DFT results

At the HSE06 level, triclinic AlGaAs2O8 (space group P-1) shows a calculated bandgap energy of 3.61 eV. According to HSE06, monoclinic Mo3HgK4O12 (space group C2/c) has a calculated bandgap energy of 4.46 eV. At the HSE06 level, tetragonal Al2Ga2TcRe3Si4 (space group P4mm) shows a calculated bandgap energy of 0.82 eV. At the r2SCAN+rVV10 level, rhombohedral InDyS2 (space group R-3m) (remark: 4f levels left out) shows a calculated bandgap energy of 1.21 eV. At the r2SCAN+rVV10 level, trigonal GeSi11C12 (space group P31m) shows a calculated bandgap energy of 2.61 eV. At the r2SCAN level, orthorhombic ULa2O6 (space group Immm) shows a calculated bandgap energy of 2.03 eV. According to r2SCAN, tetragonal Cu4BaO4 (space group P4/nbm) has a calculated bandgap energy of 0.00 eV. According to r2SCANh, monoclinic SnNa2Cs2Si11As10P2 (space group Pm) has a calculated bandgap energy of 2.09 eV. At the HSE06 level, tetragonal Be5Cu9AgSi5Te20 (space group I-4) shows a calculated bandgap energy of 1.42 eV. At the HSE06 level, orthorhombic VZnF7 (space group Imma) shows a calculated bandgap energy of 3.44 eV. At the HSE06 level, rhombohedral GeSb2Te4 (space group R3m) shows a calculated bandgap energy of 0.40 eV. According to HSE06+D3, hexagonal LiBC (space group P6_3/mmc) has a calculated bandgap energy of 1.65 eV.